{"formula": "Ti4NbAl11", "sg": "P4mm, No. 99", "xc": "r2SCAN+D3(BJ)", "average DOS within approximately ±0.4 eV of the Fermi level [states/eV per atom]": 0.394}
{"formula": "Sc3Ru2Au", "sg": "P4/mmm, No. 123", "xc": "r2SCAN+SOC", "average DOS within approximately ±0.2 eV of the Fermi level [states/eV per atom]": 0.352}
{"formula": "Fe3PdPt3Ni2", "sg": "Cm", "xc": "PBEsol", "volume per atom [Å³/atom]": 12.9}
{"formula": "Zr2BTe", "sg": "P6_3/mmc, No. 194", "case": "(11-20)-oriented surface, 3.6-Å-thick slab", "xc": "r²SCAN", "E_vac − E_F [eV]": 4.38}
{"formula": "CuGa2Te4", "sg": "P-42m", "case": "I substituting for Te, 1 in 16", "xc": "PET-OMat-S (machine-learned potential)", "ΔE_sub [eV]": -0.35}
{"formula": "Nb2V2C3", "sg": "R3m, No. 160", "case": "Ta substituting for Nb (6-fold site), 1 out of 8", "xc": "SevenNet-l3i5 (machine-learned potential)", "ΔE_sub [eV]": -0.29}
{"formula": "NbVW2", "sg": "F-43m, No. 216", "case": "Fe substituting for W (next to 4 V and 4 W), 25% Fe substitution", "xc": "PBEsol", "average DOS within approximately ±0.4 eV of the Fermi level [states/eV per atom]": 0.682}
{"formula": "LiMgPdSn-type CrFeCoGe", "xc": "PBEsol", "min. optical phonon freq. at Γ (imag. as negative) [cm^-1]": 231.0}
{"formula": "Mo6MnFeAl4C4", "sg": "Cm", "xc": "PET-OMat-S (machine-learned potential)", "volume per atom [Å³/atom]": 12.7}
{"formula": "Pt2Al3", "sg": "P-3m1", "case": "Nb substituting for Al (6-fold site), 1 in 18", "xc": "rev-vdW-DF2", "remark": "doubtful: it includes the strain energy of another functional's geometry", "ΔE_sub [eV]": 2.36}
{"formula": "CdOsF6", "sg": "R-3, No. 148", "xc": "r²SCAN", "remark": "doubtful: differences from other cells or methods may come from unequal k-meshes, smearings or other settings", "largest on-site spin moment [μB]": 1.203}
{"formula": "Ba2SnTe3", "sg": "P-3m1, No. 164", "case": "(11-20)-oriented surface, 11.9-Å-thick slab", "xc": "MACE-MPA-0 (machine-learned potential)", "surface energy per unit area [J m⁻²]": 0.38}
{"formula": "Zr3O2Se3Te", "sg": "Cm, No. 8", "xc": "rev-vdW-DF2", "volume per atom [Å³/atom]": 24.0}
{"formula": "Mg4In3Ga2", "sg": "C2/m, No. 12", "case": "neutral antisite Mg on the In sublattice (next to 4 In and 8 Mg), simulation box of 36 atoms", "xc": "HSE06", "average DOS within approximately ±0.4 eV of the Fermi level [states/eV per atom]": 0.331}
{"formula": "Y3Pd", "sg": "Pnma, No. 62", "case": "(100)-oriented surface, 3.5-Å-thick slab", "xc": "HSE06", "E_vac − E_F [eV]": 2.51}
{"formula": "ordered Cd0.8Hg0.2O", "sg": "C2/m, No. 12", "case": "(100)-oriented surface, 19.3-Å-thick slab", "xc": "HSE06", "ionization potential (IP) [eV]": 5.26}
{"formula": "Bi4Sb2Se4Te5", "sg": "P1, No. 1", "case": "P substituting for Sb (next to 4 Se and 2 Te), 1 out of 4", "xc": "LDA", "ΔE_sub [eV]": 0.76}
{"formula": "AsSe2", "sg": "C2/m, No. 12", "case": "two-dimensional crystal, 3 layers thick", "xc": "rVV10", "reciprocal of the direction-averaged inverse hole effective mass [m₀]": 0.310}
{"formula": "BaSr2Cd6N6", "sg": "P-31m", "xc": "PET-MAD-S 1.6 (machine-learned potential)", "Voigt–Reuss–Hill shear modulus [GPa]": 49.56, "isotropic Young's modulus in the Voigt–Reuss–Hill (VRH) scheme [GPa]": 126.3, "max. Γ phonon freq. (computed cell) [cm^-1]": 442.9, "ΔH_mix relative to SrCd2N2 (P-3m1) and BaCd2N2 (P-3m1) [meV per atom]": 10.12, "Poisson's ratio from the Hill-averaged bulk and shear moduli": 0.274, "polycrystalline longitudinal sound velocity [km/s]": 4.787}
{"formula": "ZrF4", "sg": "P2_1/c, No. 14", "case": "(001)-oriented surface, 15.3-Å-thick slab", "xc": "HSE06", "calculated E_g^dir [eV]": 7.082}
{"formula": "YCoSi", "sg": "P4/nmm, No. 129", "case": "(100)-oriented surface, 9.8-Å-thick slab", "xc": "r²SCAN", "average DOS within approximately ±0.2 eV of the Fermi level [states/eV per atom]": 0.536}
{"formula": "LaAuGe2", "sg": "P21/m", "xc": "r²SCAN", "remark": "doubtful", "average DOS within approximately ±0.4 eV of the Fermi level [states/eV per atom]": 0.328}
{"formula": "Tl2CO3", "sg": "C2/m, No. 12", "case": "neutral missing O atom (site 2 of 2), simulation box of 36 atoms", "xc": "HSE06", "calculated largest E_g near the Fermi energy [eV]": 2.201, "calculated ε(lowest unoccupied) − ε(highest occupied) [eV]": 2.201}
{"formula": "La2NiCuSi4", "sg": "C2, No. 5", "case": "Pb substituting for Si (site 4 of 4), 1 out of 16", "xc": "PBEsol", "average DOS within approximately ±0.4 eV of the Fermi level [states/eV per atom]": 0.338}